Q: What does HISS give for GaIn3 in Pm-3m, No. 221?
A: The DOS near E_F (about ±0.4 eV) is 0.379 states/eV per atom.

Q: What does r2SCAN+rVV10 give for Fe substituting for Rh in MgZnRhO4 in Imma (1 in 4)?
A: The DOS near E_F (about ±0.4 eV) is 0.255 states/eV per atom, the electron spin polarization in an energy window around E_F is -62.97 %, the total spin moment m_s of the cell is 7 μB and the largest single-site spin moment (m_max) is 3.346 μB.

Task: estimate the r2SCAN+SOC result for a neutral Pd-on-Ta antisite in Ta2Pd9Zn in P4/mmm (24-atom cell).
Answer: DOS near E_F (about ±0.4 eV) 0.591 states/eV per atom

Q: What does DFT (r2SCAN) give for the As_Si defect (4-fold site) in ZnCu4Sr2Si3 in C222, No. 21 (substitution level 1/9)?
A: The DOS near E_F (about ±0.4 eV) is 0.389 states/eV per atom.

Task: estimate the OFR2 result for Pd8YCaB2 in P-31m, No. 162.
Answer: DOS near E_F (about ±0.4 eV) 0.304 states/eV per atom

Task: estimate the DFT-LDA result for Ni6Rh3V2Ta in C2/m, No. 12.
Answer: DOS near E_F (about ±0.4 eV) 0.937 states/eV per atom

Q: What does HSEsol give for the Ge_Si defect in V2LaSi2C in P4/mmm, No. 123 (substitution level 1/8)?
A: The DOS near E_F (about ±0.4 eV) is 0.385 states/eV per atom.

Q: What does hybrid DFT (HSE06) give for Ag3GeS4 in I-42m, No. 121?
A: The DOS near E_F (about ±0.4 eV) is 0.501 states/eV per atom.

Q: What does TASK give for the Vac_Sb^× defect in La5As4Sb in Immm, No. 71 (supercell of 50 atoms)?
A: The DOS near E_F (about ±0.4 eV) is 0.173 states/eV per atom.

Q: What does TM give for Sn substituting for Al in WAl12 in Im-3 (1 in 24)?
A: The DOS near E_F (about ±0.4 eV) is 0.316 states/eV per atom.

Q: What does hybrid DFT (HSE06) give for the Rh_Ti defect in 211 MAX phase AlTi2C (substitution level 1/16)?
A: The DOS near E_F (about ±0.4 eV) is 0.342 states/eV per atom.

Q: What does HSE03 give for the Ru_Rh defect in Al3GaRh4 in P4/mmm, No. 123 (substitution level 1/16)?
A: The DOS near E_F (about ±0.4 eV) is 0.193 states/eV per atom.

Task: estimate the DFT-LDA result for a neutral Al-on-Pt antisite in CoPt2Al in P4/mmm (32-atom cell).
Answer: DOS near E_F (about ±0.4 eV) 1.080 states/eV per atom, electron spin polarization in an energy window around E_F -49.78 %, total spin moment m_s of the cell 10.09 μB and largest single-site spin moment (m_max) 1.076 μB

Q: What does r2SCAN-L give for AgMgBa in P4/nmm, No. 129?
A: The DOS near E_F (about ±0.4 eV) is 0.760 states/eV per atom.

Q: What does DFT (r2SCAN) give for the Vac_Zr^× defect (next to 2 Bi, 3 Ga and 10 Zr) in Bi3Ga3Zr10 in P-62m, No. 189 (supercell of 32 atoms)?
A: The DOS near E_F (about ±0.4 eV) is 0.606 states/eV per atom.

Task: estimate the hybrid DFT (HSE06) result for the Vac_In^× defect (site 2 of 3) in In7Rh5 in I4mm, No. 107 (supercell of 36 atoms).
Answer: DOS near E_F (about ±0.4 eV) 0.431 states/eV per atom